[optB88-vdW] Ba2AuAs (space group Fm-3m) (remark: without LO-TO splitting): highest zone-center phonon frequency = 105 cm-1
[PBEsol] YHfZn2 (space group P4/mmm) (remark: without LO-TO splitting): highest zone-center phonon frequency = 162 cm-1
[PBEsol] Nb5Mo3 (space group P4/mmm), (100) biaxial strain, ε = -1% (remark: without LO-TO splitting): highest zone-center phonon frequency = 259 cm-1
[EAM (force field)] Au2Cu (space group I4/mmm) (remark: without LO-TO splitting): highest zone-center phonon frequency = 177 cm-1